Calculated properties

| crystal | space group | functional | remark | formation energy referenced to the Ima2 phases of Ba₂InGaO₅ and Ba₂InAlO₅ [meV atom⁻¹] |
|---|---|---|---|---|
| Ba₄In₂AlGaO₁₀ | Imm2, No. 44 | AM05 | doubtful: it includes the strain energy of another functional's geometry | -0.272 |